Calculated properties

Q: What does HSE06 + SOC give for rhombohedral ordered Cd0.8Zn0.2O (R3m, No. 160)?
A: The undoped Seebeck coefficient at 600 K in the density-of-states scattering model is -867 uV/K and the undoped Seebeck coefficient at 900 K in the density-of-states scattering model is -565 uV/K.

Q: What does HSE06 + SOC give for stannite-type CuZn2InSe4?
A: The undoped Seebeck coefficient at 900 K in the density-of-states scattering model is -760 uV/K.

Q: What does r2SCAN + SOC give for monoclinic La3Si3Cl2 (C2/m, No. 12) (remark: The undoped crystal's own electrons and holes change the coefficient by 10 μV/K or more up to 10²¹ per cm³ at 300 K, up to 10²¹ at 600 K and up to 10²¹ at 900 K, and the second set's often at heavier doping and lower temperature too. Those values, of which some even have their sign reversed, hang on the overlap, and on giving electrons and holes the same relaxation time. r2SCAN can close a real gap. HSE06 gives these bands no gap)?
A: The undoped Seebeck coefficient at 300 K in the density-of-states scattering model is -22 uV/K.

Q: What does HSE06 + SOC give for monoclinic Li4Ba3Sn8 (C2/m, No. 12)?
A: The undoped Seebeck coefficient at 300 K in the density-of-states scattering model is -2 uV/K and the undoped Seebeck coefficient at 600 K in the density-of-states scattering model is -7 uV/K.

Q: What does HSE06 + SOC give for hexagonal Ba3BiN (P63/mmc, No. 194)?
A: The undoped Seebeck coefficient at 600 K in the density-of-states scattering model is 518 uV/K and the undoped Seebeck coefficient at 900 K in the density-of-states scattering model is 394 uV/K.

Q: What does HSE06 + SOC give for BiAsS3 (Pnma)?
A: The undoped Seebeck coefficient at 600 K in the density-of-states scattering model is -1006 uV/K.

Q: What does HSE give for rhombohedral RbNdTe2 (R-3m, No. 166)?
A: The undoped Seebeck coefficient at 900 K in the density-of-states scattering model is -50 uV/K.

Task: estimate the HSE06 + SOC result for hexagonal-diamond Ge (P63/mmc).
Answer: undoped Seebeck coefficient at 300 K in the density-of-states scattering model -174 uV/K, undoped Seebeck coefficient at 600 K in the density-of-states scattering model -215 uV/K and undoped Seebeck coefficient at 900 K in the density-of-states scattering model -162 uV/K